First-principles data

Calculations on the (11$\bar{2}$) facet of monoclinic NaCu$_{2}$VO$_{4}$ (C2/c) with DFT-r2SCAN yield a surface energy of 0.39 J/m2.
With DFT-r2SCAN, we obtain for the (11$\bar{2}$0) facet of hexagonal Ba$_{3}$TiSnS$_{7}$ (P6$_{3}$) a surface energy of 0.46 J/m2.
With DFT-r2SCAN, we obtain for the (110) surface of PbO (Im-3) (remark: perhaps lowered by a distortion) a surface energy of 0.25 J/m2.
Calculations on the (11-20) surface of CuBe3AlO5 (P63mc) with r²SCAN+U yield a surface energy of 1.55 J/m2.
With DFT-r2SCAN, we obtain for the (10$\bar{1}$0) facet of hexagonal Pt$_{3}$Ag$_{2}$Au$_{3}$B (P$\bar{6}$2m) a surface energy of 0.74 J/m2.
With DFT-r2SCAN, we obtain for the (116) facet of tetragonal ZrZnGa$_{2}$ (I4/mmm) a surface energy of 1.32 J/m2.
With DFT-r2SCAN, we obtain for the (10-11) surface of TiTcGe (P-62m) a surface energy of 2.30 J/m2.
With DFT-r2SCAN, we obtain for the (10$\bar{1}$2) facet of trigonal tantalum hemicarbide (Ta$_{2}$C) (P$\bar{3}$m1) a surface energy of 3.07 J/m2.
Calculations on the (10$\bar{1}$) facet of gamma-tristrontium tungstate with DFT-r2SCAN yield a surface energy of 1.02 J/m2.
Calculations on the (100) facet of monoclinic sodium yttrium bromide (Na$_{3}$YBr$_{6}$) (P2$_{1}$/c) with DFT-r2SCAN yield a surface energy of 0.20 J/m2.
With DFT-r2SCAN, we obtain for the (001) facet of triclinic Li$_{3}$Zn$_{2}$Be$_{2}$Al$_{3}$S$_{10}$ (P1) a surface energy of 0.49 J/m2.
With r²SCAN+rVV10, we obtain for the (10$\bar{1}$) facet of monoclinic BiInS$_{3}$ (P2$_{1}$/m) a surface energy of 0.44 J/m2.
With r²SCAN+rVV10, we obtain for the (112) facet of tetragonal LaCo$_{2}$B$_{2}$C (I4/mmm) a surface energy of 1.58 J/m2.
With DFT-r2SCAN, we obtain for the (001) facet of tetragonal Ti$_{2}$MnCu$_{2}$Zn$_{2}$ (I4/mmm) a surface energy of 1.21 J/m2.
With DFT-r2SCAN, we obtain for the (01$\bar{1}$1) facet of trigonal CaMgCdP$_{2}$ (P3m1) a surface energy of 0.61 J/m2.
With DFT-r2SCAN, we obtain for the (111) facet of C15b CaMgNi$_{4}$ a surface energy of 1.51 J/m2.